When a complex of a silicon dopant on a hafnium site and a tantalum dopant on a hafnium site in monoclinic hafnium oxide (most stable geometry for each charge state) is calculated with HSE06 hybrid DFT (remark: the supercell may bias an open shell's anisotropy; a charge isn't stable at this strain; not checked against measurements), the change in defect formation energy at +2% biaxial strain in the (001) plane for charge state 0 is 131 meV.